When In2MgTe4 (space group I-4, No. 82) is calculated with r²SCAN+rVV10, the bulk modulus is 28 GPa. We ran HSE06 on Be3CdSe4 (space group R3m, No. 160) and found that its energy of formation is -0.79 eV per atom. We ran r²SCAN on a (111)-oriented Cu2Ca5 surface (space group C2/c, No. 15) and found that its surface energy is 0.62 J/m². When zinc blende InAs is calculated with HSE06, the calculated least direct gap is 0.43 eV. Experiment gives InAs (F-43m) a band gap of 0.35 eV (bulk). We ran HSE06 on CdAl4As4S (space group R3m) and found that its calculated band gap is 2.26 eV. We ran PBEsol on Cu3Au7 (space group P4/mmm) and found that its energy of formation is -0.04 eV per atom. When Zn4Pt2Ca (space group P42/mnm, No. 136) is calculated with r²SCAN, the bulk modulus is 104 GPa. When the (001) surface of NaTbO2 (space group I41/amd) is calculated with r²SCAN, the surface energy is 0.87 J/m². When Sc2ZrN3 (space group Immm) is calculated with r²SCAN, from the optical spectrum, the plasma energy of the free electrons is 5.62 eV. When Al8CoMg2 (space group P4/mmm, No. 123) is calculated with r²SCAN, the energy of formation is -0.10 eV per atom. When SiAsSe (space group Pnna, No. 52) is calculated with HSE06, with r²SCAN's spin-orbit correction, the calculated band gap in the photodiode is 2.60 eV. We ran r²SCAN+rVV10 with the gap of HSE06, with independent particles on InSiTe3 (space group P-31m, No. 162) and found that its film's extinction coefficient k at 193 nm is 2.63 and its film's refractive index n at 193 nm is 1.65. When SnS2 (space group Fdd2, No. 43) is calculated with HSE06, with r²SCAN's spin-orbit correction, the calculated band gap in the photodiode is 3.17 eV. When In2Ca4N (space group I41/amd, No. 141) is calculated with G0W0@r²SCAN, the lifetime of electrons at 2 eV by G0W0 is 8.4 fs, the inelastic mean free path of electrons at 2 eV by G0W0 is 2.2 nm, the inelastic mean free path of electrons at 5 eV by G0W0 is 0.3 nm, the lifetime of holes at 2 eV by G0W0 is 5.6 fs and the inelastic mean free path of holes at 2 eV by G0W0 is 1.3 nm. When GaCr2C (space group P63/mmc, No. 194) is calculated with r²SCAN, the density is 6.50 g/cm³, the energy above competing phases is -40 meV/atom, the cohesive energy is 4.46 eV/atom and the states at Fermi level is 0.37 per eV per atom. When GaCr2C (P63/mmc) is measured, the density is 6.81 g/cm³ (theoretical density from lattice parameters). We ran r²SCAN on half-Heusler PtYSb and found that its electron-phonon coupling λ with 0.1 holes per atom in r2SCAN is 0.20, its logarithmic mean energy of the phonons that couple with 0.1 holes per atom in r2SCAN is 14.1 meV, its superconducting temperature by anisotropic theory with 0.1 holes per atom in r2SCAN is 0.0 K and its superconducting temperature with 0.1 holes per atom in r2SCAN is 0.0 K.